First-principles data

1. MoCu2Br6 in R-3: r²SCAN+rVV10 interlayer sliding barrier 2.19 meV/Å²
2. ZnHgGe2As4 (110) surface in I-4: r²SCAN γ_surf 0.58 J/m2
3. alumotantite (aluminum orthotantalate): G0W0 from r²SCAN (with r²SCAN's spin-orbit coupling added) theoretical smallest direct gap from G0W0 with spin-orbit coupling 5.62 eV, theoretical difference between the direct and fundamental band gaps (G0W0+SOC) 0.13 eV
4. chalcopyrite CdSiSb2: HSEsol volume per atom 29.3 A^3/atom
5. GaNbGe in Fdd2: r²SCAN ΔE_f -0.34 eV atom⁻¹
6. Zr5BN4 in I4/m, gallium dissolved at low concentration: r²SCAN ΔH_sol(Ga on N site) 2.33 eV, E_sol(Ga_N) at the solubility limit 3.66 eV, change in supercell volume on replacing one nitrogen atom with gallium 14.8 Å3
7. CuNa3I4 in Pmn2_1: r²SCAN bulk modulus 15 GPa
8. ZrGe16Si15S48 in P1: r²SCAN+rVV10 bulk modulus 19 GPa